Relaxed structures from a DFT study of C on O's site next to Ti on In's site in In2O3 (Ia-3)

They can include metastable forms and reference structures, such as a clean host or a free molecule. Learned potentials proposed many of the starting structures, and made any amorphous part.

A periodic cell (CIn63O95Ti, charge +1), relaxed in r2SCAN:
160
Lattice="-10.1569 0 10.1569 -10.1569 0 -10.1569 0 -10.1569 -10.1569" pbc="T T T"
O -8.954 -9.057 -16.808
O -11.727 -8.956 -16.355
In -10.16 -7.621 -15.59
In -7.606 -9.815 -15.243
O -13.66 -8.953 -14.126
O -9.051 -8.577 -14.021
O -11.265 -6.651 -14.025
O -6.285 -9.035 -13.665
In -12.724 -7.603 -12.72
In -7.61 -7.613 -12.696
In -10.48 -5.082 -12.694
O -11.344 -9.02 -11.637
O -8.976 -6.213 -11.549
O -14.118 -8.584 -11.379
O -6.181 -6.638 -11.374
O -11.276 -3.551 -11.355
O -8.684 -8.883 -11.251
O -3.971 -8.589 -11.35
O -11.641 -6.361 -11.264
Ti -10.218 -7.675 -10.684
In -12.754 -9.84 -10.2
In -2.546 -9.819 -10.155
In -7.545 -5.372 -10.213
In -12.693 -4.75 -10.171
In -15.225 -7.607 -9.816
In -5.098 -7.632 -9.818
In -10.167 -2.565 -9.814
O -6.685 -8.952 -9.052
O -13.69 -6.247 -9.08
O -16.765 -8.973 -9.039
O -3.571 -6.262 -9.039
O -8.62 -4.023 -9.019
O -14.118 -3.502 -8.963
O -11.722 -1.203 -9.047
O -1.13 -8.59 -8.949
C -10.709 -8.136 -8.864
O -9.6 -7.099 -8.839
O -13.949 -9.028 -8.615
O -3.9 -9.036 -8.592
O -16.436 -6.202 -8.587
O -6.399 -6.211 -8.604
O -11.366 -3.967 -8.59
O -8.961 -1.173 -8.585
In -12.58 -7.544 -7.669
In -15.547 -10.147 -7.626
In -10.438 -10.064 -7.646
In -7.631 -7.678 -7.582
In -17.77 -7.622 -7.62
In -2.556 -7.617 -7.619
In -14.887 -5.083 -7.621
In -9.864 -5.06 -7.562
In -4.752 -5.07 -7.626
In -7.609 -2.553 -7.612
In -12.706 -2.538 -7.622
In -10.5 -0.011 -7.62
O -1.207 -6.191 -6.655
O -16.434 -3.974 -6.655
O -6.275 -3.971 -6.657
O -14.031 -1.112 -6.655
O -8.901 -9.057 -6.543
O -11.338 -6.115 -6.533
O -16.34 -8.59 -6.284
O -6.159 -8.6 -6.281
O -14.086 -6.658 -6.309
O -3.974 -6.629 -6.285
O -8.582 -6.273 -6.258
O -9.032 -3.499 -6.268
O -11.272 -1.575 -6.273
O -18.75 -6.287 -6.193
O -13.67 -3.877 -6.191
O -3.505 -3.863 -6.207
O -6.634 -1.199 -6.203
O -11.713 -8.924 -6.147
In -10.156 -7.618 -5.374
In -15.232 -2.544 -5.433
In -5.067 -2.53 -5.426
In -12.708 -5.409 -5.051
In -2.537 -5.404 -5.093
In -17.774 -4.742 -5.088
In -7.618 -4.736 -5.081
In -12.698 -0.342 -5.09
In -7.591 -9.831 -5.039
In -15.214 -7.621 -4.757
In -5.082 -7.605 -4.743
In -10.157 -2.535 -4.728
O -16.81 -6.279 -3.96
O -6.661 -6.276 -3.97
O -11.721 -3.866 -3.95
O -1.555 -3.885 -3.966
O -8.585 -1.193 -3.968
O -13.671 -8.957 -3.948
O -16.35 -3.507 -3.891
O -6.194 -3.504 -3.891
O -14.117 -1.569 -3.892
O -3.953 -1.564 -3.889
O -9.037 -8.586 -3.835
O -11.267 -6.64 -3.831
O -6.269 -9.026 -3.505
O -14.039 -6.199 -3.517
O -3.882 -6.179 -3.519
O -19.101 -3.993 -3.49
O -8.957 -3.959 -3.504
O -11.362 -1.085 -3.496
In -15.559 -5.064 -2.572
In -17.772 -2.53 -2.553
In -14.903 -0.007 -2.568
In -9.808 -0.009 -2.555
In -12.696 -7.617 -2.524
In -7.622 -7.616 -2.519
In -10.498 -5.071 -2.515
In -5.431 -5.071 -2.543
In -12.695 -2.544 -2.549
In -7.611 -2.533 -2.541
In -2.542 -2.545 -2.549
In -4.735 -0.001 -2.544
O -11.358 -9.044 -1.556
O -8.96 -6.193 -1.552
O -14.033 -3.963 -1.573
O -3.872 -3.976 -1.575
O -16.435 -1.107 -1.575
O -6.292 -1.092 -1.564
O -6.189 -6.644 -1.201
O -11.271 -3.49 -1.186
O -19.198 -1.596 -1.185
O -9.045 -1.537 -1.202
O -8.588 -8.97 -1.086
O -11.736 -6.27 -1.082
O -16.782 -3.851 -1.138
O -6.647 -3.871 -1.117
O -13.679 -1.206 -1.146
O -3.51 -1.205 -1.121
In -15.227 -2.53 -0.35
In -10.162 -7.619 -0.331
In -5.079 -2.533 -0.34
In -7.616 -5.42 0.006
In -12.7 -4.722 0.012
In -17.771 -0.355 0.008
In -7.65 -0.332 0.005
In -10.155 -2.517 0.352
O -8.594 -3.885 1.113
O -11.719 -1.101 1.096
O -9.043 -6.655 1.208
O -14.115 -3.488 1.198
O -16.354 -1.585 1.196
O -6.195 -1.558 1.195
O -11.357 -3.923 1.577
O -8.944 -1.141 1.58
In -9.816 -5.075 2.536
In -12.68 -2.497 2.541
In -7.612 -2.548 2.54
In -5.423 -0.014 2.539
O -14.025 -1.095 3.506
O -9.04 -3.519 3.89
O -11.243 -1.528 3.855
O -6.641 -1.208 3.971
In -12.672 -0.319 5.076
In -10.159 -2.531 5.407
O -8.591 -1.207 6.207
O -11.348 -1.126 6.655
In -9.817 -0.005 7.637
